formula	symmetry	case	theory	remark	result
TiSi2	P3212	Nb substituting for Ti, 1 in 9	HSE06 hybrid DFT	-	DOS within ~0.4 eV of EF 0.296 states/eV per atom
monoclinic ordered Sc2P0.5As0.5Bi	P2/m	neutral vacancy on the bismuth sublattice (VBi) (site 2 of 2), 32-atom supercell	r2SCAN meta-GGA	-	DOS within ~0.4 eV of EF 0.363 states/eV per atom
orthorhombic intermetallic PdAl3	Pnma	-	SOGGA11	-	DOS within ~0.4 eV of EF 0.261 states/eV per atom
hexagonal intermetallic CoCuIn2	P6/mmm	tin-on-indium substitution (SnIn) (next to 3 Co, 3 Cu and 3 In), 1/18 substitution	OFR2	-	DOS within ~0.4 eV of EF 0.558 states/eV per atom; spin polarization near the Fermi level -47.12 %; net spin magnetic moment per cell 11.86 μ_B; maximum atom-resolved spin moment 1.415 μ_B
tetragonal CaIr2SiGe	P4/nmm	neutral vacancy on the calcium sublattice (VCa), 30-atom supercell	GGA-PBEsol	-	DOS within ~0.4 eV of EF 0.411 states/eV per atom
hexagonal intermetallic CaAu6Zn6	P6/mmm	-	GGA-PBEsol	-	DOS within ~0.4 eV of EF 0.329 states/eV per atom
tetragonal MgScZr2C (magnesium scandium zirconium carbide)	P4/mmm	indium-on-magnesium substitution (InMg), 1/8 substitution	r2SCAN meta-GGA	-	DOS within ~0.4 eV of EF 0.524 states/eV per atom
Y3Zr3TaN8	R-3m	-	HISS	-	DOS within ~0.4 eV of EF 0.156 states/eV per atom
Ta4AlC3 MAX phase	-	-	vdW-DF3-opt2	-	DOS within ~0.4 eV of EF 0.320 states/eV per atom
BaPtGa3	I4mm	neutral Ga vacancy (4-fold site), 25-atom cell	DFT-LDA	-	DOS within ~0.4 eV of EF 0.519 states/eV per atom
In3Te4	P-43m	Bi substituting for In, 1 in 12	vdW-DF3-opt2	-	DOS within ~0.4 eV of EF 0.371 states/eV per atom
trigonal intermetallic LuPdAl	P31m	-	BLYP	-	DOS within ~0.4 eV of EF 0.627 states/eV per atom
monoclinic intermetallic Mg7YZn5	Cm	-	r2SCAN-L	-	DOS within ~0.4 eV of EF 0.324 states/eV per atom
CaMg5Sc4	P4/mmm	neutral Sc-on-Mg antisite (site 1 of 3), 40-atom cell	GGA-PBEsol	-	DOS within ~0.4 eV of EF 1.150 states/eV per atom
epsilon-Fe5Al8	-	cadmium-on-aluminum substitution (CdAl) (12-fold site), 1/16 substitution	optB86b-vdW	-	DOS within ~0.4 eV of EF 0.552 states/eV per atom; spin polarization near the Fermi level -47.19 %; net spin magnetic moment per cell 15.3 μ_B; maximum atom-resolved spin moment 1.872 μ_B
monoclinic intermetallic Au6ZnGa	C2/m	neutral vacancy on the gold sublattice (VAu) (next to 8 Au, 2 Ga and 2 Zn), 32-atom supercell	GGA-PBEsol	doubtful	DOS within ~0.4 eV of EF 0.279 states/eV per atom
MoN	P3m1	W substituting for Mo, 1 in 18	HSE06 hybrid DFT	-	DOS within ~0.4 eV of EF 0.463 states/eV per atom
Ti2AlC MAX phase	P63/mmc	-	DFT-LDA	-	DOS within ~0.4 eV of EF 0.411 states/eV per atom
monoclinic W2N3 (tungsten nitride)	Cm	neutral native tungsten interstitial (W_i), 30-atom supercell	HSE06 hybrid DFT	doubtful: the average over energy may be far from the value at the Fermi level itself, and can even change the other way	DOS within ~0.4 eV of EF 0.078 states/eV per atom
orthorhombic intermetallic Sc5TiIn6	Immm	-	GGA-PBEsol	-	DOS within ~0.4 eV of EF 0.767 states/eV per atom; spin polarization near the Fermi level 9.11 %; VRH shear modulus G 45.98 GPa; E_VRH 115.2 GPa; maximum atom-resolved spin moment 1.136 μ_B; Poisson's ratio (Voigt–Reuss–Hill average) 0.252
monoclinic HfTaS2Se2	C2/m	bromine-on-sulfur substitution (BrS), 1/12 substitution	r2SCAN+D3(BJ)	-	DOS within ~0.4 eV of EF 0.295 states/eV per atom
triclinic intermetallic Ti4RhAl3	P1	-	HSE06 hybrid DFT	-	DOS within ~0.4 eV of EF 0.578 states/eV per atom
IrNi6Cu3Ag2	Immm	-	GGA-PBEsol	-	DOS within ~0.4 eV of EF 1.311 states/eV per atom; spin polarization near the Fermi level -21.03 %; maximum atom-resolved spin moment 0.319 μ_B; formation energy referenced to the Immm phases of IrNi6Cu5 and IrNi6Ag5 51.59 meV per atom
orthorhombic Nb2C (niobium carbide)	Pnma	-	HSE06 hybrid DFT	-	DOS within ~0.4 eV of EF 0.227 states/eV per atom